We ran r2SCAN meta-GGA on tetragonal Mo-Cu-Al compound MoCu₄Al₃ in P4/mmm (constrained to the MoRu₄Al₃ lattice) (remark: without LO-TO splitting) and found that its highest zone-center phonon frequency is 314 cm⁻¹.